Crystal & Case & Functional & Remark & Result \\
\hline
short-circuited SrMoO3/KNbO3/SrMoO3 (001) capacitor with a tetragonal P4mm film and SrO-terminated electrodes & 17 cation planes thick, ending in NbO2, cubic perovskite SrMoO3 strained to fit the film, abrupt single-domain model, at the interface that the polarization points away from & r2SCAN+rVV10 & not checked against measurements & areal density of Nb(film)–O(electrode) contacts 6.3 per nm²; shortest Nb(film)–O(electrode) distance 2.08 Å; mean contact distance between the film's niobium and the electrode's oxygen atoms 2.08 Å; areal density of O(film)–Sr(electrode) contacts 25.4 per nm²; shortest O(film)–Sr(electrode) distance 2.71 Å; mean contact distance between the film's oxygen and the electrode's strontium atoms 2.71 Å \\
short-circuited LaNiO3/KNbO3/LaNiO3 (001) capacitor with a tetragonal P4mm film and LaO-terminated electrodes & 17 cation planes thick, ending in NbO2, cubic perovskite LaNiO3 strained to fit the film, abrupt single-domain model, at the interface that the polarization points away from & r2SCAN+rVV10 & not checked against measurements & areal density of Nb(film)–O(electrode) contacts 6.3 per nm²; shortest Nb(film)–O(electrode) distance 2.01 Å; mean contact distance between the film's niobium and the electrode's oxygen atoms 2.01 Å; areal density of O(film)–La(electrode) contacts 25.4 per nm²; shortest O(film)–La(electrode) distance 2.87 Å; mean contact distance between the film's oxygen and the electrode's lanthanum atoms 2.87 Å \\